DFT results

formula, symmetry, system, method, remark, result
FeNi2Co, I-4m2, -, LDA, -, net magnetization 1.35 μB per atom
Zr2CaBaO6, Fm-3m, -, PBEsol, -, Hill shear modulus 93.63 GPa; VRH-averaged elastic modulus E 236.2 GPa; stiffness matrix element C11 338.6 GPa; stiffness matrix element C12 78.30 GPa; stiffness matrix element C44 74.93 GPa
GaC, P63/mmc, using the NbC cell parameters, PET-OMAD-S (machine-learned potential), without LO-TO splitting, ω_max(Γ) 550 cm-1
Sn4WTi, Fdd2, +3% (001) biaxial strain, PBEsol, -, maximum distance from W to its first-shell neighbors 2.969 Å; lattice strain Δd/d_0 of the (001) planes -2.005 %
NbTaSe5, Pm, using the TaNbS5 cell parameters, LDA, -, DOS within ~0.2 eV of E_F 0.488 states/eV per atom
LiAsSe2, R-3m, -, PBE, doubtful, hole eff. mass (directional harmonic avg.) 0.331 m_0
ReNbS2Se2, R3m, -, LAK, -, calculated energy gap 0.00 eV
Cu2MgSe2, P-4m2, -0.5% strain applied along the [100] axis, PBE, -, "E_strain 0.105 meV per atom; uniaxial stress (+ tensile, − compressive) -0.291 GPa"